Simulation summary

r²SCAN with HSE06 band edges run on Y4Ti3GeO14 (No. 166), antisite titanium on the germanium sublattice (Ti_Ge), at the allowed chemical potentials that minimize its formation energy (remark: further charges may be stable) finished: defect formation energy ΔHD,q (q = +3, EF = EV) = -2.15 eV, defect formation energy ΔHD,q (q = +2, EF = EV) = -1.35 eV, defect formation energy ΔHD,q (q = 0, EF = EV) = 0.15 eV
r²SCAN with HSE06 band edges run on diamond (carbon), substitutional silver (Ag_C), at the allowed chemical potentials that minimize its formation energy finished: defect formation energy ΔHD,q (q = +3, EF = EV) = 12.99 eV, defect formation energy ΔHD,q (q = +2, EF = EV) = 12.37 eV, defect formation energy ΔHD,q (q = +1, EF = EV) = 12.98 eV, defect formation energy ΔHD,q (q = 0, EF = EV) = 15.04 eV, defect formation energy ΔHD,q (q = -1, EF = EV) = 18.13 eV, defect formation energy ΔHD,q (q = -2, EF = EV) = 22.67 eV
r²SCAN with HSE06 band edges run on Ag2BeSiSe4 (No. 82), selenium vacancy defect (Vac_Se), at the allowed chemical potentials that minimize its formation energy finished: defect formation energy ΔHD,q (q = +2, EF = EV) = 0.72 eV, defect formation energy ΔHD,q (q = +1, EF = EV) = 1.61 eV, defect formation energy ΔHD,q (q = 0, EF = EV) = 1.82 eV, defect formation energy ΔHD,q (q = -1, EF = EV) = 3.85 eV, defect formation energy ΔHD,q (q = -2, EF = EV) = 6.13 eV
r²SCAN with HSE06 band edges run on Sr2Al2O5 (Ima2), interstitial Al, in the growth that favours it most (remark: further charges may be stable) finished: defect formation energy ΔHD,q (q = +3, EF = EV) = -5.49 eV, defect formation energy ΔHD,q (q = +2, EF = EV) = -1.81 eV, defect formation energy ΔHD,q (q = +1, EF = EV) = 1.71 eV